Computed values

* ordered Sr1.5Ca0.5Pt [P-4m2]: r2SCAN+rVV10 ρ 6.14 g/cm^3, energy relative to competing phases 26 meV atom⁻¹, cohesive energy of the solid 4.06 eV per atom, density of states at the Fermi energy 0.13 per eV per atom
* Rh-Cd-Sn compound Rh2CdSn [Fm-3m]: r2SCAN meta-GGA ρ 11.12 g/cm^3, cohesive energy of the solid 4.19 eV per atom, density of states at the Fermi energy 0.72 per eV per atom
* calcium yttrium arsenide CaY5As4 [P-3m1]: r2SCAN meta-GGA ρ 4.60 g/cm^3, cohesive energy of the solid 4.82 eV per atom, density of states at the Fermi energy 0.352 per eV per atom
* Lu2YCu [P4/mmm]: DFT (PBEsol) ρ 8.70 g/cm^3, density of states at the Fermi energy 1.26 per eV per atom
* Cd4AlPS4 [I-4]: r2SCAN meta-GGA ρ 4.35 g/cm^3, energy relative to competing phases 14 meV atom⁻¹, cohesive energy of the solid 3.09 eV per atom
* Mg-In-Sn compound Mg4In4Sn [I4/mmm]: r2SCAN meta-GGA ρ 5.36 g/cm^3, energy relative to competing phases 55 meV atom⁻¹, cohesive energy of the solid 2.29 eV per atom, density of states at the Fermi energy 0.39 per eV per atom
* Cs-Ga compound CsGa7 [R-3m]: r2SCAN meta-GGA ρ 5.60 g/cm^3, energy relative to competing phases -45 meV atom⁻¹, cohesive energy of the solid 2.73 eV per atom, density of states at the Fermi energy 0.20 per eV per atom
* lithium titanium nitride Li5TiN3 [Imm2]: r2SCAN meta-GGA ρ 2.44 g/cm^3, energy relative to competing phases 5 meV atom⁻¹, cohesive energy of the solid 3.98 eV per atom; vs observed: Li5TiN3 (cubic, Ia-3): density = 2.3 g/cm³
* zinc telluride Zn3Te4 [C2]: r2SCAN+rVV10 ρ 5.73 g/cm^3, energy relative to competing phases 86 meV atom⁻¹, cohesive energy of the solid 2.52 eV per atom
* potassium sodium selenide KNaSe3 [Cmc21]: r2SCAN+rVV10 ρ 3.67 g/cm^3, energy relative to competing phases 17 meV atom⁻¹, cohesive energy of the solid 2.89 eV per atom
* nickel beryllium germanide Ni4Be3Ge [P4/mmm]: r2SCAN meta-GGA ρ 7.22 g/cm^3, energy relative to competing phases 101 meV atom⁻¹, cohesive energy of the solid 4.55 eV per atom, density of states at the Fermi energy 0.46 per eV per atom
* NaZrReH6 [R3m]: r2SCAN meta-GGA ρ 6.20 g/cm^3, energy relative to competing phases 324 meV atom⁻¹, cohesive energy of the solid 3.20 eV per atom
* ordered SnSe0.5S0.5 [P21/m]: rev-vdW-DF2 ρ 5.56 g/cm^3, energy relative to competing phases 6 meV atom⁻¹
* barium phosphide Ba3P4 [Fdd2]: r2SCAN+rVV10 ρ 4.26 g/cm^3, energy relative to competing phases -36 meV atom⁻¹, cohesive energy of the solid 4.17 eV per atom
* RaPbF6 [R-3]: r2SCAN meta-GGA ρ 7.14 g/cm^3, energy relative to competing phases -78 meV atom⁻¹, cohesive energy of the solid 4.14 eV per atom
* La3Ge3Br2 [C2/m]: r2SCAN+rVV10 ρ 6.05 g/cm^3, energy relative to competing phases -38 meV atom⁻¹, cohesive energy of the solid 4.91 eV per atom, density of states at the Fermi energy 0.27 per eV per atom
* bismuth chloride BiCl3 [Pnma]: r2SCAN+D4 ρ 4.92 g/cm^3, energy relative to competing phases -259 meV atom⁻¹; vs observed: BiCl3 (phase not stated): density = 4.75 g/cm³ (298 K)
* lithium beryllium boride LiBeB [Pnma]: r2SCAN meta-GGA ρ 1.40 g/cm^3, energy relative to competing phases 25 meV atom⁻¹, cohesive energy of the solid 3.99 eV per atom, density of states at the Fermi energy 0.11 per eV per atom
* Tm-Ru-Hg-Tl compound Tm4RuHg2Tl [P4/mmm]: DFT (PBEsol) ρ 12.83 g/cm^3, density of states at the Fermi energy 0.55 per eV per atom
* copper aluminum iodide CuAlI4 [I-4]: r2SCAN+rVV10 ρ 4.68 g/cm^3, energy relative to competing phases -24 meV atom⁻¹, cohesive energy of the solid 2.86 eV per atom
* Sr(ClO2)2 [Ccce]: r2SCAN+rVV10 ρ 3.43 g/cm^3, energy relative to competing phases 278 meV atom⁻¹, cohesive energy of the solid 3.30 eV per atom; vs observed: Sr(ClO2)2 (phase not stated): density = 3.23 g/cm³ (298 K)
* sodium radium phosphide NaRaP [P63/mmc]: r2SCAN+rVV10 ρ 5.14 g/cm^3, energy relative to competing phases 34 meV atom⁻¹, cohesive energy of the solid 2.96 eV per atom
* Cs6S3Br7 [P2]: r2SCAN+rVV10 ρ 4.15 g/cm^3, energy relative to competing phases 27 meV atom⁻¹, cohesive energy of the solid 3.04 eV per atom
* MgGa2As2Se2S2 [P-3m1]: optB86b-vdW ρ 4.23 g/cm^3, energy relative to competing phases 6 meV atom⁻¹